1. Ni4O5Zn in Immm, #71, (001) slab, 14.6 Å film: DFT-r2SCAN (remark: not the ground state) ionization potential 4.4 eV
2. La4As2SbBi in P2/m: DFT-r2SCAN a 7.820 Å, b lattice parameter 4.516 Å, lattice parameter c 7.877 Å
3. Al2Ga4InP7 in R3m, #160, Ga_P[0] center (site 4 of 7), 42-atom cell: r2SCAN+D4 (remark: doubtful: the moment doesn't fit the electron count, so bands are partly filled on this k-mesh) total spin magnetic moment of the cell 1.746 Bohr magnetons, largest atomic spin magnetic moment 0.263 Bohr magnetons
4. TiS in P63/mmc, Co substituting for Ti, 1 in 18: HSEsol largest atomic spin magnetic moment 1.980 Bohr magnetons
5. AuCMn2 in R-3m, #166, Li_Au center, 14.3% Li: r2SCAN+rVV10 DOS within ~0.4 eV of E_F 0.373 states/eV per atom, spin polarization near the Fermi level -45.53 %, total spin magnetic moment of the cell 39.31 Bohr magnetons, largest atomic spin magnetic moment 2.940 Bohr magnetons
6. F6NaRh in Fm-3m, #225, (001) slab, 8.3 Å film: r2SCAN+rVV10 computed E_gap 0.3 eV
7. ordered Cd0.8Zn0.2Se in I-4, #82: DFT-r2SCAN average electron effective mass 0.10 mₑ
8. Ir8Ni in I4/mmm, #139, (110) slab, 11.4 Å film: DFT-PBEsol γ_surf 3.2 J/m^2
9. Co3Ni2Pt4, (100) thin film, about 8 Å thick (on the ordered crystal's own axes), with Cu for the outermost Pt: DFT-HSE06 net magnetization 1.0 Bohr magnetons per atom
10. AuLaOS in Cmme, #67, Cl_O center, 1 in 8: DFT-r2SCAN a 5.894 Å, b lattice parameter 5.953 Å, lattice parameter c 9.105 Å, average distance from the dopant site to its 4 nearest neighbors 2.699 Å, change in cell volume per atom 2.195 %
11. A15 AlNb3, Be_Al center, 1 in 8: DFT-r2SCAN substitutional energy 1.3 eV
12. B3NbSc in Cmcm, #63: DFT-HSE06 computed E_gap 0.0 eV
13. As3Ga3Ti10 in P-62m, #189, vanadium at the titanium position (next to 2 As, 3 Ga and 10 Ti), 1 in 20: DFT-r2SCAN DOS within ~0.4 eV of E_F 0.685 states/eV per atom, spin polarization near the Fermi level 4.88 %, largest atomic spin magnetic moment 1.563 Bohr magnetons
14. Bi3Sb3Se2Te7 in P3m1, #156, Br_Te center (site 7 of 7), 1 in 21: PET-MAD-S 1.6+D3(BJ) (machine-learned potential) substitutional energy -0.9 eV
15. Y2CoMnO6 in P21/c, (010) surface, 5.6 Å film: DFT-HSE06 largest atomic spin magnetic moment 3.324 Bohr magnetons
16. GeRb2Zn in Cmcm, #63: DFT-PBEsol (remark: without LO-TO splitting) ω_max(Γ) 267 1/cm